## PdAgAu (No. 65), spin-orbit: if heavy
the bands' velocities (r2SCAN, with PBEsol's spin-orbit correction) results
r2SCAN plasma frequency: 5.78 eV

## Si2Te3 (No. 5), temperature: 600, bands: hse06, carriers: electrons, doping: 19
r2SCAN's bands fitted to HSE06's (with spin-orbit coupling) results
E_g used (HSE06+SOC): 1.77 eV

## NaSrAlTiO5 (C2)
HSE06 hybrid DFT results
calculated band gap: 4.18 eV

## Hg3SbO2F6 (No. 166)
r2SCAN+rVV10 results
volume: 15.8 Å3/atom

## TiSiSe (No. 129)
r2SCAN+rVV10 results
calculated density: 5.28 g/cm3
E_compound − E_competing phases: -14 meV per atom
cohesive energy E_c: 5.12 eV per atom
D(E_F): 0.13 per eV per atom

## TbThSe2 (R-3m)
linear response in r2SCAN results
electron-phonon coupling constant λ (r2SCAN): 0.98

## SnS (No. 198), temperature: 300, bands: hse06, carriers: holes, doping: 19
AMSET without the carriers' screening of phonons (r2SCAN's bands fitted to HSE06's, with spin-orbit coupling) results
p-type carrier mobility at 300 K computed with AMSET: 38 cm2/V·s
AMSET-calculated p-type mobility at 300 K along the axis with the second-highest mobility: 38 cm2/V·s
relative contribution of polar optical phonons to hole scattering in the pure crystal at 300 K: 95 %
polar optical phonon scattering rate of holes in the pure crystal at 300 K: 54.2 per ps
hole drift mobility μ computed using AMSET at a carrier density of 10¹⁹ cm⁻³ and 300 K: 28 cm2/V·s
σ (p = 10¹⁹ cm⁻³, 300 K, AMSET): 45 S/cm
measured: SnS (orthorhombic, distorted NaCl, Pnma): hole mobility = 90 cm²/(V s) (300 K)

## Ba2BiHgO6 (No. 225)
r2SCAN+rVV10 results
calculated density: 8.34 g/cm3
E_compound − E_competing phases: 65 meV per atom
cohesive energy E_c: 4.21 eV per atom
D(E_F): 0.20 per eV per atom

## Ca2GeSe3 (No. 8)
r2SCAN+rVV10 results
shear modulus of elasticity: 30 GPa
Young's modulus: 73 GPa

## W5Ir2B14 (Pmmn)
r2SCAN meta-GGA results
1/α at 30.4 nm (TDDFT): 21.2 nm
1/α at 58.4 nm (TDDFT): 5.7 nm
TDDFT reflectance at 30.4 nm: 0.67 %
TDDFT reflectance at 58.4 nm: 42.6 %

## K4AgTe3 (No. 140)
r2SCAN+rVV10 results
formation energy from the elements: -1.00 eV per atom

## magnesiochromite (MgCr2O4), temperature: 600
HSE06 hybrid DFT results
relative contribution of four-phonon processes to the scattering of heat-carrying modes at 600 K, from the Boltzmann transport equation with HSE06: 6.6 %
HSE06 BTE mean free path Λ_50 at 50% thermal conductivity accumulation at 600 K: 90.4 nm